Relaxed structures from a DFT study of interstitial Li at the threading mixed (a+c) dislocation in AlN (P63mc)

They can include metastable forms and reference structures, such as a clean host or a free molecule. Learned potentials proposed many of the starting structures, and made any amorphous part.

The defect in the dipole's cell (Al336LiN336, net moment 1 μB), relaxed in r2SCAN:
673
Lattice="18.421 -18.8895 1.8583 18.7425 18.8895 -2.6399 0 0 9.9566" pbc="T T T"
N 22.9 11.651 -1.53
Al 27.478 7.227 -1.402
N 19.839 11.698 -1.4
N 16.706 11.761 -1.44
Al 25.933 9.848 -1.261
Al 13.473 9.976 -1.186
N 18.552 14.421 -1.181
N 21.598 14.372 -1.248
N 15.469 14.538 -1.2
Al 24.428 7.2 -1.076
Al 26.061 4.566 -1.043
Al 15.097 7.221 -1.011
Al 22.873 9.867 -0.989
Al 24.467 12.516 -1.004
Al 18.249 7.222 -0.885
Al 21.36 7.2 -0.907
Al 16.644 9.934 -0.933
Al 19.784 9.894 -0.878
Al 15.147 12.692 -0.881
N 20.434 17.103 -0.926
N 17.371 17.176 -0.873
Al 27.89 2.007 -0.771
Al 16.822 4.525 -0.806
Al 19.946 4.522 -0.774
Al 23.027 4.515 -0.846
Al 18.315 12.603 -0.753
Al 21.417 12.567 -0.797
Al 24.832 1.842 -0.686
Al 34.535 1.027 -0.573
Al 31.406 1.219 -0.616
Al 18.665 1.825 -0.589
Al 21.75 1.82 -0.615
Al 29.552 -0.517 -0.504
Al 17.084 15.349 -0.49
Al 20.132 15.289 -0.524
Al 26.618 -0.817 -0.424
N 31.866 4.671 -0.284
Al 18.962 18.024 -0.209
Al 9.446 0.454 -0.069
Al 33.407 3.704 -0.06
Al 28.397 -3.514 -0.033
N 7.094 4.407 -0.016
Al 6.567 0.779 0.068
Al 3.518 0.871 0.09
Al 13.169 -3.684 0.235
N 28.973 4.633 0.338
N 8.823 7.083 0.281
Al 30.246 -6.121 0.403
Al 5.433 3.536 0.397
N 10.383 9.889 0.405
N 10.373 4.267 0.47
N 27.43 7.242 0.478
N 8.724 -4.675 0.642
Al 8.623 3.432 0.601
N 11.959 7.117 0.631
N 25.893 9.875 0.624
Al 11.76 -6.379 0.714
Al 7.185 6.199 0.69
N 13.513 9.961 0.734
N 7.173 -7.285 0.802
Al 30.545 3.877 0.751
N 26.049 4.546 0.838
N 24.409 7.203 0.811
Al 29.007 6.393 0.896
N 15.117 7.206 0.903
N 22.849 9.884 0.903
N 24.415 12.557 0.883
Al 10.248 -9.029 0.984
Al 10.275 -3.879 1.008
N 32.765 -1.489 1.048
N 13.671 4.417 0.953
N 23.037 4.503 1.047
Al 10.358 6.123 1.024
N 18.261 7.216 1.019
N 21.359 7.199 0.988
Al 27.465 8.998 1.048
N 16.66 9.938 0.975
N 19.778 9.906 1.022
N 15.17 12.706 1.029
N 27.943 1.934 1.116
N 16.844 4.504 1.102
N 19.964 4.509 1.126
N 21.381 12.596 1.1
Al 8.744 -6.422 1.212
N 5.841 -4.583 1.184
N 24.861 1.816 1.214
Al 11.928 8.978 1.158
N 18.299 12.627 1.151
N 34.538 1.078 1.33
N 31.433 1.374 1.275
N 12.497 1.615 1.323
N 15.596 1.769 1.306
N 18.687 1.806 1.313
N 21.775 1.802 1.286
Al 25.975 6.334 1.313
Al 13.518 11.8 1.317
N 29.574 -0.558 1.367
Al 27.616 3.726 1.393
Al 13.549 6.266 1.403
Al 24.405 8.977 1.38
N 20.066 15.328 1.373
N 16.997 15.376 1.41
Al 32.583 -3.28 1.483
N 7.808 -1.974 1.509
N 20.495 -0.905 1.514
N 23.573 -0.9 1.489
N 26.643 -0.846 1.469
Al 12.154 3.445 1.531
Al 22.92 6.3 1.546
Al 15.064 9.037 1.451
N 4.753 -1.838 1.629
N 11.317 -1.334 1.632
N 14.34 -0.993 1.63
N 17.418 -0.914 1.558
Al 24.606 3.624 1.637
Al 16.703 6.324 1.592
Al 19.829 6.314 1.635
Al 18.214 9.019 1.591
Al 21.329 8.986 1.564
Al 22.916 11.646 1.559
Al 16.695 11.735 1.628
N 22.324 -14.392 1.721
N 19.211 -14.336 1.748
Al 7.399 -3.755 1.743
N 19.208 -3.612 1.738
N 22.289 -3.617 1.703
N 25.393 -3.593 1.747
Al 34.362 -0.735 1.73
Al 15.312 3.589 1.709
Al 21.537 3.611 1.746
Al 19.837 11.684 1.679
N 18.902 18.063 1.687
Al 31.339 -0.514 1.822
N 9.417 0.485 1.793
Al 18.438 3.619 1.768
N 33.381 3.787 1.811
Al 21.579 14.352 1.838
N 16.148 -14.275 1.913
N 20.921 -11.691 1.873
N 24.067 -11.747 1.92
N 22.526 -9.029 1.916
N 20.908 -6.321 1.855
N 24.024 -6.33 1.873
N 16.153 -3.633 1.857
N 28.556 -3.487 1.864
Al 23.357 0.916 1.92
Al 26.466 0.983 1.862
Al 29.583 1.366 1.936
Al 18.51 14.393 1.893
Al 15.371 14.473 1.871
Al 18.871 -17.965 1.994
N 17.824 -11.65 1.982
N 19.411 -8.997 1.953
N 25.668 -9.045 2.019
N 17.82 -6.311 1.953
N 27.169 -6.282 2.008
Al 4.425 -3.647 2.008
N 6.573 0.817 1.957
Al 14.12 0.838 2.004
N 3.532 0.898 1.988
Al 17.184 0.902 1.981
Al 20.265 0.909 1.961
N 16.327 -8.984 2.133
N 13.142 -3.76 2.101
Al 28.27 -1.657 2.141
Al 33.044 2.008 2.082
Al 20.737 -15.293 2.235
N 14.764 -6.345 2.184
Al 18.992 -1.801 2.194
Al 22.069 -1.8 2.158
Al 25.16 -1.766 2.156
Al 11.176 0.523 2.176
Al 17.34 17.137 2.201
Al 20.405 17.077 2.15
Al 17.67 -15.244 2.328
N 14.758 -11.613 2.26
Al 15.931 -1.823 2.276
Al 9.491 -1.485 2.339
Al 6.364 -1.018 2.295
N 5.453 3.569 2.303
Al 22.464 -12.621 2.425
N 30.377 -6.145 2.352
Al 17.714 -4.508 2.443
Al 20.772 -4.511 2.355
Al 23.869 -4.507 2.358
Al 12.893 -1.971 2.395
Al 3.279 -0.922 2.37
Al 19.366 -12.58 2.463
Al 20.964 -9.908 2.505
Al 24.082 -9.941 2.534
N 13.256 -8.98 2.454
Al 19.38 -7.205 2.514
Al 22.474 -7.221 2.468
Al 25.608 -7.211 2.546
Al 27.03 -4.436 2.453
N 8.64 3.439 2.493
N 30.409 3.707 2.52
Al 17.885 -9.883 2.621
N 11.708 -6.348 2.592
N 7.207 6.213 2.598
Al 16.309 -12.538 2.659
N 11.717 -11.607 2.678
Al 27.224 -9.963 2.713
Al 16.328 -7.207 2.691
Al 14.705 -4.555 2.651
Al 8.202 1.596 2.656
Al 5.126 1.742 2.673
Al 2.052 1.806 2.693
Al 28.764 -7.135 2.765
N 10.146 -3.664 2.778
Al 31.953 4.607 2.833
N 28.948 6.355 2.776
Al 14.828 -9.86 2.887
N 10.198 -9.004 2.865
Al 30.435 -4.305 2.942
N 10.411 6.121 2.946
N 27.418 8.972 2.932
Al 13.286 -7.215 3.014
Al 7.095 4.369 3.047
Al 13.288 -12.488 3.053
N 8.687 -6.367 3.091
Al 11.701 -4.56 3.108
N 11.966 8.958 3.076
N 25.923 6.301 3.2
N 13.553 11.8 3.232
Al 11.78 -9.863 3.274
N 32.34 -3.358 3.288
N 27.519 3.651 3.26
N 13.58 6.247 3.313
Al 8.789 7.069 3.34
N 24.368 8.959 3.269
N 12.137 3.452 3.423
N 22.881 6.277 3.441
N 15.088 9.032 3.364
N 22.9 11.651 3.449
Al 10.259 -7.257 3.458
N 24.543 3.584 3.529
Al 29.077 4.611 3.453
N 16.702 6.309 3.498
N 19.806 6.298 3.535
N 18.215 9.021 3.495
N 21.311 8.981 3.46
Al 10.342 9.87 3.457
N 16.711 11.761 3.54
N 7.294 -3.667 3.608
N 34.285 -0.736 3.611
N 15.292 3.567 3.615
N 21.491 3.58 3.645
Al 10.41 4.293 3.551
Al 27.477 7.228 3.576
N 19.84 11.698 3.578
N 31.323 -0.553 3.694
N 18.406 3.593 3.672
Al 11.939 7.126 3.69
Al 25.933 9.848 3.717
N 21.594 14.372 3.73
Al 8.844 -4.632 3.762
N 23.308 0.879 3.821
N 26.418 0.94 3.766
N 29.539 1.29 3.828
Al 13.485 9.958 3.801
N 18.538 14.419 3.793
N 15.415 14.529 3.781
N 18.881 -17.936 3.895
Al 7.221 -7.267 3.9
N 4.35 -3.598 3.898
N 14.094 0.801 3.899
N 17.149 0.868 3.88
N 20.222 0.876 3.862
Al 26.061 4.566 3.935
Al 24.428 7.2 3.902
N 28.229 -1.704 4.048
N 33.026 2.045 3.964
Al 13.647 4.459 4.014
Al 15.101 7.216 3.969
Al 16.648 9.93 4.045
Al 22.873 9.867 3.989
Al 24.467 12.516 3.974
N 20.75 -15.267 4.137
N 18.951 -1.835 4.092
N 22.029 -1.832 4.059
N 25.123 -1.801 4.057
Al 32.687 -1.64 4.115
N 11.155 0.552 4.05
Al 23.027 4.515 4.132
Al 18.25 7.221 4.094
Al 21.36 7.2 4.071
Al 19.785 9.894 4.101
Al 15.146 12.669 4.103
N 20.429 17.102 4.051
N 17.36 17.17 4.104
N 17.672 -15.211 4.221
N 15.889 -1.863 4.171
N 9.433 -1.38 4.239
N 6.303 -0.962 4.197
Al 27.889 2.004 4.211
Al 16.823 4.523 4.173
Al 19.946 4.521 4.204
Al 18.317 12.601 4.228
Al 21.418 12.567 4.182
N 22.472 -12.601 4.327
Al 5.852 -4.604 4.284
N 17.669 -4.539 4.335
N 20.736 -4.536 4.253
N 23.836 -4.534 4.26
N 12.874 -2.027 4.273
N 3.218 -0.874 4.268
Al 24.833 1.841 4.291
N 19.361 -12.56 4.358
N 20.954 -9.902 4.403
N 24.085 -9.94 4.44
N 19.351 -7.216 4.409
N 22.457 -7.232 4.371
N 26.969 -4.479 4.357
Al 34.514 1.008 4.395
Al 31.41 1.217 4.368
Al 12.499 1.682 4.394
Al 15.58 1.799 4.38
Al 18.665 1.824 4.39
Al 21.751 1.819 4.363
N 16.29 -12.514 4.544
N 17.86 -9.877 4.513
N 25.602 -7.233 4.459
N 14.641 -4.593 4.534
Al 29.58 -0.543 4.47
N 8.15 1.66 4.546
Al 17.076 15.347 4.491
Al 20.127 15.288 4.453
Al 17.404 -17.014 4.625
N 27.238 -9.987 4.626
N 16.282 -7.222 4.579
Al 7.753 -2.047 4.609
Al 17.403 -0.891 4.636
Al 20.475 -0.887 4.592
Al 23.552 -0.88 4.568
Al 26.629 -0.818 4.551
N 2.004 1.847 4.59
N 5.083 1.788 4.571
N 28.756 -7.21 4.673
Al 4.722 -1.869 4.708
Al 11.289 -1.212 4.729
Al 14.328 -0.95 4.707
N 31.87 4.676 4.698
Al 19.249 -14.366 4.832
Al 22.345 -14.419 4.796
N 14.787 -9.867 4.772
N 30.094 -4.43 4.771
Al 19.196 -3.596 4.817
Al 22.267 -3.601 4.776
Al 25.36 -3.576 4.798
Al 18.958 18.023 4.768
N 13.241 -12.505 4.931
N 13.228 -7.244 4.897
Al 20.9 -6.309 4.933
Al 24.005 -6.317 4.945
Al 16.153 -3.608 4.943
Al 28.493 -3.501 4.919
Al 9.446 0.454 4.91
Al 33.408 3.704 4.919
Al 16.208 -14.307 5.005
Al 24.06 -11.758 4.989
Al 20.936 -11.702 4.952
Al 19.422 -8.994 5.035
Al 22.52 -9.026 4.99
Al 17.827 -6.298 5.037
N 11.615 -4.641 4.975
Al 6.565 0.778 5.046
N 7.091 4.403 4.961
Al 17.86 -11.661 5.069
Al 25.645 -9.047 5.084
Al 27.139 -6.275 5.073
Al 3.514 0.87 5.068
N 11.731 -9.886 5.155
Al 16.355 -8.982 5.222
Al 13.17 -3.684 5.213
N 10.2 -7.288 5.337
Al 14.785 -6.325 5.279
Al 30.284 -6.212 5.347
N 28.964 4.64 5.315
N 8.816 7.07 5.256
Al 14.813 -11.632 5.353
Al 5.431 3.534 5.375
N 10.372 4.263 5.447
N 10.363 9.846 5.373
Al 13.3 -8.991 5.549
N 27.427 7.244 5.456
N 8.724 -4.675 5.621
Al 8.621 3.43 5.578
N 11.958 7.11 5.608
N 25.892 9.875 5.602
Al 11.76 -6.379 5.692
Al 30.538 3.897 5.722
Al 7.18 6.192 5.668
N 13.507 9.959 5.721
Al 11.776 -11.632 5.777
N 7.173 -7.285 5.78
N 26.047 4.546 5.816
N 24.408 7.203 5.789
N 13.671 4.415 5.931
Al 29.004 6.398 5.875
N 15.117 7.206 5.883
N 22.848 9.884 5.881
N 24.415 12.557 5.862
Al 10.248 -9.029 5.962
Al 10.275 -3.878 5.986
N 32.715 -1.513 6.013
N 23.035 4.503 6.025
Al 10.355 6.118 6.002
N 18.26 7.217 5.998
N 21.359 7.199 5.967
Al 27.464 9 6.027
N 16.658 9.939 5.953
N 19.777 9.905 6
N 15.152 12.709 6.012
N 27.937 1.933 6.098
N 16.844 4.504 6.081
N 19.963 4.509 6.104
Al 11.923 8.966 6.138
N 18.296 12.627 6.131
N 21.381 12.595 6.079
Al 8.744 -6.422 6.191
N 5.839 -4.583 6.163
N 24.858 1.816 6.192
N 34.53 1.072 6.295
N 31.437 1.34 6.268
N 12.497 1.614 6.301
N 15.596 1.768 6.284
N 18.686 1.806 6.292
N 21.773 1.803 6.264
Al 25.974 6.335 6.291
Al 13.485 11.809 6.305
N 20.076 15.328 6.349
N 26.629 -0.846 6.447
N 29.567 -0.585 6.354
Al 27.614 3.727 6.373
Al 13.549 6.263 6.382
Al 15.062 9.038 6.431
Al 24.405 8.977 6.358
N 17.03 15.382 6.384
N 17.353 -16.982 6.518
Al 32.584 -3.272 6.458
N 7.807 -1.974 6.487
N 17.417 -0.914 6.536
N 20.492 -0.903 6.492
N 23.564 -0.898 6.466
Al 12.153 3.444 6.509
Al 22.92 6.301 6.525
Al 21.328 8.986 6.543
Al 22.916 11.645 6.538
N 4.751 -1.838 6.607
N 11.316 -1.334 6.61
N 14.34 -0.993 6.608
Al 24.604 3.625 6.615
Al 16.702 6.324 6.571
Al 19.828 6.315 6.613
Al 18.213 9.02 6.57
Al 16.687 11.736 6.607
N 22.322 -14.393 6.699
N 19.208 -14.338 6.726
Al 7.398 -3.755 6.721
N 19.204 -3.612 6.715
N 22.276 -3.616 6.678
N 25.352 -3.592 6.704
Al 34.345 -0.742 6.678
Al 15.311 3.589 6.687
Al 18.437 3.619 6.747
Al 21.536 3.611 6.724
Al 19.836 11.682 6.658
N 18.92 18.068 6.663
N 20.906 -6.321 6.834
N 16.151 -3.633 6.835
N 28.425 -3.502 6.822
Al 31.324 -0.53 6.822
N 9.416 0.485 6.771
Al 26.458 0.984 6.841
N 33.381 3.781 6.79
Al 21.584 14.351 6.816
N 16.147 -14.274 6.891
N 24.064 -11.75 6.897
N 20.92 -11.692 6.852
N 19.41 -8.997 6.931
N 22.523 -9.031 6.893
N 17.82 -6.31 6.931
N 24.018 -6.33 6.853
N 6.572 0.817 6.935
Al 20.263 0.909 6.939
Al 23.352 0.917 6.898
Al 29.579 1.358 6.899
Al 18.526 14.392 6.875
Al 15.406 14.488 6.854
Al 18.863 -17.968 6.972
N 17.824 -11.649 6.961
N 25.663 -9.054 6.995
N 27.157 -6.29 6.996
Al 4.423 -3.647 6.986
Al 14.12 0.838 6.982
N 3.53 0.898 6.966
Al 17.183 0.902 6.959
N 16.328 -8.984 7.111
N 13.142 -3.76 7.079
Al 22.061 -1.799 7.136
Al 25.141 -1.765 7.128
Al 28.234 -1.65 7.121
Al 33.044 1.999 7.058
Al 20.416 17.077 7.129
Al 20.734 -15.295 7.213
N 14.759 -11.612 7.237
N 14.763 -6.345 7.162
N 30.304 -6.297 7.242
Al 18.99 -1.801 7.172
Al 11.175 0.523 7.154
Al 17.368 17.143 7.178
Al 17.666 -15.249 7.305
Al 20.764 -4.511 7.333
Al 23.84 -4.508 7.334
Al 15.93 -1.823 7.254
Al 9.491 -1.486 7.317
Al 6.364 -1.018 7.273
Al 3.277 -0.922 7.347
N 5.452 3.569 7.282
Al 19.364 -12.581 7.441
Al 22.461 -12.624 7.403
N 13.256 -8.98 7.433
Al 22.468 -7.224 7.447
Al 17.712 -4.508 7.421
Al 26.901 -4.447 7.434
Al 12.893 -1.971 7.373
Al 20.962 -9.909 7.483
Al 24.077 -9.946 7.512
Al 19.378 -7.205 7.492
Al 25.591 -7.226 7.526
N 8.639 3.438 7.47
N 30.411 3.703 7.488
Al 16.309 -12.538 7.637
Al 17.884 -9.883 7.6
N 11.708 -6.348 7.57
Al 14.704 -4.555 7.629
Al 29.774 -4.568 7.612
Al 8.201 1.596 7.634
N 7.206 6.211 7.577
N 11.716 -11.606 7.657
Al 27.209 -9.987 7.693
Al 16.327 -7.207 7.669
Al 5.125 1.742 7.651
Al 2.05 1.806 7.67
N 10.197 -9.004 7.843
Al 28.719 -7.227 7.762
N 10.146 -3.663 7.755
Al 31.953 4.603 7.808
N 28.949 6.353 7.755
Al 14.829 -9.859 7.865
N 10.41 6.12 7.924
N 27.418 8.972 7.91
Al 13.289 -12.483 8.032
Al 13.286 -7.215 7.992
Al 7.095 4.368 8.026
N 8.687 -6.367 8.069
Al 11.701 -4.56 8.086
N 11.961 8.957 8.055
N 27.521 3.654 8.24
N 25.923 6.301 8.178
N 24.368 8.96 8.247
N 13.51 11.838 8.219
Al 11.779 -9.861 8.252
N 32.464 -3.259 8.257
N 13.579 6.248 8.292
Al 8.789 7.068 8.321
N 15.081 9.042 8.341
Al 10.259 -7.256 8.436
N 12.137 3.452 8.401
Al 29.082 4.608 8.432
N 22.881 6.277 8.419
N 21.31 8.981 8.439
N 24.543 3.584 8.507
Al 10.41 4.293 8.531
N 16.699 6.312 8.476
N 19.805 6.299 8.513
N 18.212 9.022 8.473
Al 10.341 9.87 8.452
N 7.295 -3.667 8.585
N 34.343 -0.693 8.565
N 15.292 3.567 8.593
N 21.49 3.581 8.623
Al 8.845 -4.632 8.74
N 31.323 -0.59 8.708
N 26.417 0.941 8.744
N 18.405 3.594 8.65
Al 11.939 7.128 8.669
N 20.221 0.876 8.84
N 23.307 0.88 8.8
N 29.539 1.288 8.789
N 18.877 -17.938 8.872
Al 7.221 -7.266 8.878
N 4.354 -3.598 8.876
N 14.094 0.802 8.877
N 17.148 0.868 8.858
N 33.031 2.036 8.941
N 22.024 -1.832 9.037
N 25.113 -1.802 9.032
N 28.219 -1.704 9.022
N 11.156 0.552 9.029
Al 13.647 4.46 8.992
N 20.748 -15.268 9.115
N 15.889 -1.863 9.15
N 18.949 -1.835 9.071
Al 32.801 -1.555 9.101
N 17.67 -15.214 9.198
N 20.728 -4.536 9.231
N 23.813 -4.533 9.238
N 9.434 -1.38 9.217
N 6.306 -0.962 9.175
N 3.225 -0.873 9.245
N 19.36 -12.562 9.336
N 22.471 -12.602 9.305
N 22.453 -7.234 9.349
Al 5.855 -4.604 9.262
N 17.666 -4.539 9.314
N 26.884 -4.481 9.338
N 12.874 -2.027 9.251
N 20.953 -9.903 9.382
N 24.083 -9.943 9.418
N 19.349 -7.217 9.387
N 25.591 -7.241 9.435
N 29.817 -4.537 9.41
Al 12.499 1.682 9.372
Al 15.58 1.799 9.359
N 16.289 -12.516 9.523
N 17.86 -9.878 9.491
N 14.64 -4.593 9.512
Li 31.006 -3.187 9.46
Al 23.547 -0.878 9.547
N 8.151 1.662 9.524
N 5.085 1.79 9.549
Al 17.398 -17.019 9.599
N 27.235 -9.991 9.608
N 16.281 -7.223 9.557
Al 7.755 -2.048 9.587
Al 17.402 -0.89 9.614
Al 20.473 -0.886 9.571
N 2.009 1.849 9.568
N 28.744 -7.224 9.675
Al 4.726 -1.869 9.686
Al 11.289 -1.212 9.707
Al 14.328 -0.95 9.685
Al 19.247 -14.368 9.809
Al 22.344 -14.42 9.774
N 14.787 -9.868 9.751
Al 19.191 -3.596 9.797
Al 22.254 -3.6 9.759
Al 25.319 -3.57 9.803
N 13.241 -12.507 9.91
Al 20.935 -11.703 9.931
N 13.227 -7.244 9.876
Al 20.898 -6.31 9.912
Al 23.999 -6.318 9.924
Al 16.151 -3.608 9.921
Al 16.208 -14.31 9.983
Al 24.059 -11.759 9.968
Al 17.859 -11.662 10.047
Al 19.421 -8.995 10.013
Al 22.519 -9.027 9.969
Al 17.825 -6.298 10.015
N 11.614 -4.641 9.953
N 11.731 -9.887 10.133
Al 25.643 -9.05 10.066
Al 27.122 -6.277 10.053
Al 16.355 -8.982 10.201
Al 14.813 -11.633 10.332
N 10.2 -7.289 10.315
Al 14.785 -6.325 10.257
Al 13.3 -8.991 10.528
Al 11.777 -11.632 10.755
N 17.364 -16.974 11.495
